DFT results

## Hf3SSe5 (space group P3m1, #156), neutral selenium vacancy (site 4 of 5), 36-atom supercell, referenced to the pure elements
r²SCAN+D3(BJ) results
E_f: 4.18 eV

## SiSn (space group F-43m, #216), neutral lithium interstitial defect, 32-atom supercell, Si-rich conditions
r²SCAN results
remark: doubtful: it includes the strain energy of another functional's geometry
E_f: 0.24 eV

## NiAl2 (space group I4/mmm, #139), neutral nickel vacancy, 27-atom supercell, Ni-rich conditions
LDA results
remark: doubtful: it includes the strain energy of another functional's geometry
E_f: 1.82 eV

## Si5GeN8 (space group Pm, #6), neutral nitrogen vacancy (site 5 of 8), 28-atom supercell, referenced to the pure elements
GGA-PBE results
E_f: 5.24 eV

## Pb2HfTiO6 (space group I4mm), neutral O vacancy (next to 1 Ti), 30-atom cell, from the pure elements
SevenNet-0 (machine-learned potential) results
remark: doubtful
E_f: 4.91 eV

## ferroelectric LiNbO3 (space group R3c, #161), neutral lithium vacancy, 40-atom supercell, referenced to the pure elements
MACE-MPA-0 (machine-learned potential) results
E_f: 4.47 eV

## beta-InSe, neutral indium vacancy, 32-atom supercell, Se-rich conditions
GGA-PBE results
remark: doubtful: it includes the strain energy of another functional's geometry
E_f: 1.15 eV

## ScAlN2 (space group R-3m, #166), neutral antisite aluminum on the scandium sublattice, 28-atom supercell, referenced to the pure elements
GGA-PBE results
E_f: 1.48 eV